Calculated properties

With r2SCAN+rVV10 shifted to the HSE06 gap, we obtain for ReCO₄N₃H₆ (P1̄) an onset of direct absorption at 1 per μm of 5.09 eV, a calculated onset above band gap of 0.06 eV, an onset of direct absorption at 10 per μm of 5.87 eV, a direct absorption at 589 nm of 0.00 per μm and an efficiency of an ideal solar cell 0.5 μm thick by direct absorption of 0.0 %.
Calculations on Cs₃Na₂UCl₉ (P3̄m1) with r2SCAN+U yield a magnetisation of 0.048 T.
Calculations on Y2PdGa (P21/m) with r2SCAN meta-GGA yield a formation energy of -0.80 eV per atom.
Calculations on NaLaBe₂H₈ (P3̄) with r2SCAN meta-GGA yield a formation energy of -0.36 eV per atom.
With r2SCAN meta-GGA, we obtain for BaLaCu₂As₂ (P3̄m1) a bulk modulus of 73 GPa.
With r2SCAN meta-GGA, we obtain for Ba3In(BO3)3 (R-3) a bulk modulus of 87 GPa.
With r2SCAN meta-GGA, we obtain for La₃Ni₂Ru₂P₄ (P3̄m1) a unscreened plasma energy of free electrons of 3.47 eV, a least unscreened plasma energy over polarisations of 1.09 eV, a lowest plasmon of 15.50 eV, a sunlight absorbed by an opaque piece of 51 %, a daylight through a 10 nm film of 33 % and a width of hyperbolic range of 0.00 eV.
With HSE06 hybrid DFT, we obtain for Fe₂OBr₂ (Fddd) a calculated band gap of 3.19 eV.
With r2SCAN meta-GGA, we obtain for BaAl₂ (Fd3̄m) a mean Bader basin volume (Ba) of 26.5 Å³ and a mean Bader basin volume (Al) of 25.2 Å³.
Calculations on K2CuBr2Cl2 (Fmmm) with r2SCAN+rVV10 yield a volume of 29.8 Å³ per atom.
Calculations on SrPdV₂O₈ (P3̄m1) with r2SCAN meta-GGA yield a field gradient Vzz (Sr) of -11.5 ×10²¹ V/m², a field gradient's asymmetry (Sr) of 0.00, a quadrupole coupling size (Sr) of 85.0 MHz, a highest NQR line (Sr) of 14.2 MHz, a field gradient Vzz (V) of 0.50 ×10²¹ V/m² and a field gradient's asymmetry (V) of 0.00.
Calculations on Ca4Cu2Ag5 (P2/m) with r2SCAN meta-GGA (remark: metallic, and in good metals electrons carry most of the heat) yield a bulk over shear modulus of 2.52, a longitudinal sound speed of 3.73 km/s, a transverse sound speed of 1.90 km/s, a mean sound speed of 2.13 km/s, a Debye temperature of 224 K and a minimum lattice thermal conductivity of 0.52 W/(m K).
With r2SCAN meta-GGA, we obtain for ordered W₀.₂₅Mo₀.₇₅ (Cm) an elastic constant (C44) of 117 GPa, an elastic constant (C55) of 114 GPa, an elastic constant (C66) of 172 GPa, an elastic constant (C15) of 0.1 GPa, an elastic constant (C25) of -0.2 GPa and an elastic constant (C35) of -0.2 GPa.
With r2SCAN+U, we obtain for FeBO₃ (iron borate) (P2₁/c) a formation energy of -2.06 eV per atom.
With r2SCAN shifted to the HSE06 gap, we obtain for Ca2CeZrN4 (P2/m) a refractive index at 589 nm (nearly perpendicular to the ab plane) of 3.11, a refractive index at 589 nm (along b) of 3.41 and a refractive index at 589 nm (at 3° from a) of 3.58.
With r2SCAN meta-GGA, we obtain for V₂In (I4/mmm) an electrons per atom (filled shells, V 3d) of 4.0, a band centre from the Fermi level (filled shells, V 3d) of -1.11 eV, an electrons per atom (filled shells, In 5s) of 1.1, a band centre from the Fermi level (filled shells, In 5s) of -6.06 eV, an electrons per atom (filled shells, In 5p) of 2.5 and a band centre from the Fermi level (filled shells, In 5p) of -2.77 eV.
Calculations on Ba₆Zn₂Ga (Immm) with r2SCAN meta-GGA yield an electrons per atom (filled shells, Ga 4p) of 3.3 and a band centre from the Fermi level (filled shells, Ga 4p) of -0.77 eV.
Calculations on ordered Rb₁.₅Li₀.₅CeS₃ (C2/m) with r2SCAN+rVV10 yield a volume of 27.4 Å³ per atom.
With r2SCAN meta-GGA, we obtain for ordered Mg₁.₅Zn₁.₅Ag (Pmmm) an interband ε2 (0.5 eV) of 78, an interband ε2 (0.75 eV) of 40, an interband ε2 (1 eV) of 37, an interband ε2 (1.25 eV) of 43, an interband ε2 (1.5 eV) of 37 and an interband ε2 (2 eV) of 23.
With r2SCAN meta-GGA, we obtain for ScMg₃ (Pm3̄m) a permittivity at 633 nm (ε1) of -4.2 and a permittivity at 633 nm (ε2) of 11.
With r2SCAN meta-GGA, we obtain for KCa(NH₂)₃ (P2₁/c) a formation energy of -0.59 eV per atom.
Calculations on Rh₃SnH (Pm3̄m) with HSE06 hybrid DFT yield a calculated band gap of 0.00 eV.
Calculations on BaCaCo2F8 (P-1) with r2SCAN+U yield a quadrupole coupling size (Ca) of 2.08 MHz, a highest NQR line (Ca) of 0.411 MHz, a field gradient Vzz (Co) of -4.30 ×10²¹ V/m², a field gradient's asymmetry (Co) of 0.89, a quadrupole coupling size (Co) of 43.6 MHz and a highest NQR line (Co) of 8.55 MHz.
Calculations on InAl₂Cl₈ (C2/m) with r2SCAN+rVV10 yield a mean Bader charge (In) of 1.30 e, a mean Bader charge (Al) of 2.45 e and a mean Bader charge (Cl) of -0.78 e.
Calculations on Ta₂Nb₃W₂ (C2/m) with r2SCAN meta-GGA yield a mean Bader charge (Ta) of 0.27 e, a mean Bader charge (Nb) of 0.34 e and a mean Bader charge (W) of -0.78 e.
Calculations on Sr₂Sc₂Sb₂S (I4/mmm) with r2SCAN+rVV10 yield a net magnetic moment of 0.20 μB per atom.
With r2SCAN+rVV10, we obtain for AgGa2Se4 (I-4) a states at the Fermi level of 0.75 per eV per atom.
Calculations on Ba₃CuSb₂O₉ (Cmc2₁) with r2SCAN meta-GGA yield a volume of 14.1 Å³ per atom.
Calculations on C10H14 (P21/c) with r2SCAN+rVV10 yield a mean electron effective mass of 2.00 electron masses.
With r2SCAN+rVV10 shifted to the HSE06 gap, we obtain for Na2ErYSe4 (P2/m) a refractive index at 589 nm (perpendicular to the ab plane) of 2.39, a refractive index at 589 nm (along b) of 2.56 and a refractive index at 589 nm (along a) of 2.56.
Calculations on MnFe₂Ir (P4/mmm) with r2SCAN meta-GGA (remark: metallic, and in good metals electrons carry most of the heat) yield a bulk over shear modulus of 1.71, a longitudinal sound speed of 5.31 km/s, a transverse sound speed of 3.04 km/s, a mean sound speed of 3.38 km/s, a Debye temperature of 430 K and a minimum lattice thermal conductivity of 1.2 W/(m K).
With r2SCAN meta-GGA, we obtain for ordered SrIr₂Sn₁.₅Ge₀.₅ (P4̄m2) an electrons per atom (filled shells, Ge 4s) of 1.5, a band centre from the Fermi level (filled shells, Ge 4s) of -8.90 eV, an electrons per atom (filled shells, Ge 4p) of 2.8 and a band centre from the Fermi level (filled shells, Ge 4p) of -3.61 eV.